Computed values

crystal; space group; case; theory; remark; result; lab value
NbIrPb; F-43m; -; RPA@r2SCAN; -; E_form -0.2 eV atom⁻¹; -
monoclinic Al2O7Ti2; C2/c, #15; -; r2SCAN; -; average Ti-site bond length (4 nearest neighbors) 1.838 angstrom; -
cubic Co6MoTi; Fm-3m, #225; -; PET-OMat-S (machine-learned potential); -; bulk modulus B 201 GPa; -
orthorhombic ordered Sr0.5Ca0.5SnO3; Pmn21, #31; -; SevenNet-0 (machine-learned potential); without LO-TO splitting; highest-frequency Γ mode without LO–TO splitting 684 cm-1; -
perovskite KO3Ta; -; (110) in-plane biaxial strain of +0.5%; HSEsol; -; computed bandgap 3.4 eV; KO3Ta (Pm-3m): band gap = 3.5 eV (n-type)
hexagonal PRbZn; P-6m2, #187; -; optB88-vdW; -; "c13 20.17 GPa; c33 75.88 GPa; c44 24.69 GPa; Voigt-Reuss-Hill Poisson ratio ν_VRH 0.228; longitudinal wave speed cL in a polycrystal 4.849 km s⁻¹; transverse wave speed cT in a polycrystalline solid 2.878 km s⁻¹"; -
monoclinic MgS3Si; C2/c, #15; -; MACE-MPA-0 (machine-learned potential); -; mean atomic volume 20 A^3/atom; -
rhombohedral Al2MnO6Ti; R3, #146; (0001) in-plane biaxial strain of +0.5%; r2SCAN+rVV10; not the ground state; mean atomic volume 9 A^3/atom; -
cubic BiHf; P213, #198; -; HSE12; without LO-TO splitting; highest-frequency Γ mode without LO–TO splitting 160 cm-1; -
monoclinic Co3Fe2Pd4; C2/m, #12; -; PBEsol; -; mean atomic volume 13 A^3/atom; -
triclinic C16H12O2Se9; P-1, #2; -; LDA; doubtful: it includes the strain energy of another functional's geometry; E_form 0.1 eV atom⁻¹; -
orthorhombic CPbV3; Cmcm, #63; P = 4 GPa; PBEsol; -; density of states within about 0.2 eV of the Fermi energy 0.720 states/eV per atom; -
monoclinic ordered Rb0.5K0.5Cu2Cl2I; Pm, #6; +4.5% biaxial strain in (100), no Poisson relaxation; HSE06; -; conduction-band effective mass 0.38 m_0; -
tetragonal AgLaS; P4/nmm, #129; -; PBEsol; -; E_form -1.0 eV atom⁻¹; -
orthorhombic CrSn2; Fddd, #70; -; r2SCAN; -; computed bandgap 0.0 eV; -
hexagonal AlLiO2; P63/mmc, #194; P = 8 GPa; r2SCAN; -; conduction-band effective mass 0.54 m_0; -
orthorhombic Br2FHKV; Pmmm, #47; -; PBEsol; -; "density of states within about 0.2 eV of the Fermi energy 0.490 states/eV per atom; spin polarization around the Fermi energy 100 %; largest atomic spin magnetic moment 1.807 μ_B"; -
BaYRe4P4; P4/mmm; at 3 GPa; HSE06; -; bulk modulus B 134 GPa; -
C12H12S4; P21/c; at 0.5 GPa; PET-MAD-S 1.6+D3(BJ) (machine-learned potential); -; lowest zone-center optical phonon frequency (negative if imaginary) 16.79 cm-1; -
trigonal ordered Ta0.5Nb0.5Ni2; P-3m1, #164; -; r2SCAN+rVV10; doubtful: it includes the strain energy of another functional's geometry; E_form -0.2 eV atom⁻¹; -
monoclinic C20H8Cl4N2; P21/c, #14; P = 1 GPa; r2SCAN+D3(BJ); -; "a-axis length 3.738 angstrom; b 11.93 angstrom; c 16.78 angstrom; mass density 1.873 g/cm3; nearest-neighbor distance averaged over all atoms 1.273 angstrom; shortest Cl–neighbor distance in the first coordination shell 1.715 angstrom"; -
rhombohedral AgAl4; R-3m, #166; -; PBEsol; -; mean atomic volume 16 A^3/atom; -
orthorhombic CdCu2Se2SiTe2; Fmm2, #42; -2.25% biaxial strain in (100), no Poisson relaxation; r2SCAN50; -; computed Eg (direct) 3.585 eV; -
Fe5Ni3; I4/mmm; -; PBEsol+SOC; -; "density of states within about 0.2 eV of the Fermi energy 1.325 states/eV per atom; largest atomic spin magnetic moment 2.712 μ_B; largest absolute orbital contribution to an atom's magnetic moment 0.056 μ_B"; -
hexagonal InPd3Sn2; P63/mmc, #194; -; PET-OMAD-S (machine-learned potential); -; bulk modulus B 111 GPa; -
tetragonal AuBiNiSbSr; P4/nmm, #129; -; SG4; doubtful; n at 589 nm 2.652; -
trigonal H6IrLi2Na; P-3m1, #164; -; SG4; -; ε(0) 8; -
CaTlO3; Pm-3m; -; optB88-vdW; -; computed bandgap 0.0 eV; -
monoclinic AuCuO; P21/m, #11; (100) in-plane biaxial strain of -0.5%; HSE06; -; first-shell O bond distance (max.) 2.059 angstrom; -
orthorhombic NiSiTi; Pnma, #62; -; PBEsol; -; density of states within about 0.4 eV of the Fermi energy 0.533 states/eV per atom; -
orthorhombic Fe5NiPt4; Pmmm, #47; (001) in-plane biaxial strain of +1.2%; PBEsol; -; mean atomic volume 13 A^3/atom; -
monoclinic AgC5N6H3; P21/c, #14; +1.2% strain applied along the [001] axis; DD-r2SCANH; -; computed bandgap 4.0 eV; -